According to hybrid DFT (HSE06), BiPbAu (space group P3m1, No. 156) (at the lattice parameters of AuSnBi) has a calculated energy band gap of 0.00 eV.
According to hybrid DFT (HSE06), Ge4RuP4 (space group P1, No. 1) (under uniaxial strain of -0.75% in the [100] direction) (remark: doubtful: the k-points may have missed a band edge, or a crossing of bands) has a calculated energy band gap of 1.96 eV.